Simulation summary

| formula | case | theory | remark | result |
|---|---|---|---|---|
| clean (110) surface of molybdenum | Cl atom (bonded to Si) of intact adsorbed Si(nPr)Cl3, 0.89 nm⁻² coverage | r²SCAN on r²SCAN+rVV10 geometries | at best metastable, as a reacted form is lower; the hole is probably overscreened in this small cell; a charge-transfer final state, so the main line may lie higher | Bader charge of Cl (with the core hole, counting its charge) -0.10 e; adsorbate's gain of Bader electrons with the core hole (which overstates the charge transfer) 0.67 |
| bare Rh(111) | Cl atom (bonded to 3 Rh of the surface) of the adsorbed product of the step AlCl3 → AlCl2* + Cl*, coverage 1.01 per nm² | r²SCAN on r²SCAN+rVV10 geometries | the product may have lower forms | Bader charge of Cl (ground state) -0.39 e; Bader charge of Cl (with the core hole, counting its charge) 0.00 e; adsorbate's gain of Bader electrons with the core hole (which overstates the charge transfer) 0.65 |
| hydroxyl-covered (0001) face of alpha-Al2O3 bearing 15.3 bridged OH groups per square nanometre | Cl atom (bonded to Al; accepting 2 H bonds from O; one of 3 alike) of intact adsorbed AlCl3, 0.73 nm⁻² coverage | r²SCAN on r²SCAN+rVV10 geometries | - | Bader charge of Cl (ground state) -0.80 e; Bader charge of Cl (with the core hole, counting its charge) 0.02 e; adsorbate's gain of Bader electrons with the core hole (which overstates the charge transfer) 0.11; range of the initial-state Cl 2p3/2 shifts over the like atoms (highest less lowest) 0.34 eV |
| clean (111) surface of iridium | Cl atom (bonded to Ti, and to Ir of the surface; one of 3 alike) of intact adsorbed TiCl4, 0.98 nm⁻² coverage | r²SCAN on r²SCAN+rVV10 geometries | - | Bader charge of Cl (ground state) -0.48 e; Bader charge of Cl (with the core hole, counting its charge) 0.00 e; adsorbate's gain of Bader electrons with the core hole (which overstates the charge transfer) 0.63; range of the initial-state Cl 2p3/2 shifts over the like atoms (highest less lowest) 0.15 eV |